Computed values

When W6Fe7 [R-3m] is calculated with r2SCAN, the K0 is 219 GPa. When Cd2GeSe4 [I-42m] is calculated with r2SCAN+rVV10, the K0 is 32 GPa. When TiMoB [No. 63] is calculated with r2SCAN, the K0 is 233 GPa. We ran r2SCAN on Zr₂GeN [No. 194] and found that its K0 is 166 GPa. When Hf₂MoPd [No. 225] is calculated with r2SCAN, the K0 is 171 GPa. When Pr3BiTe2 [Cmmm] is calculated with r2SCAN+rVV10, the K0 is 61 GPa. When Ga₂V₃O₈ [No. 15] is calculated with r2SCAN+U, the K0 is 169 GPa. We ran r2SCAN+U on BaCu₃O₄ [No. 223] and found that its K0 is 134 GPa. When Nb₂O₂(Se₂O₅)(SeO₃)₂ [No. 7] is calculated with r2SCAN, the K0 is 36 GPa. When layered perovskite Ca₃Ti₂O₇ is calculated with r2SCAN+rVV10, the K0 is 164 GPa. We ran r2SCAN on Ti3SiO [Cmcm] and found that its K0 is 182 GPa. When Ni2PdSi [Cmcm] is calculated with r2SCAN, the K0 is 201 GPa.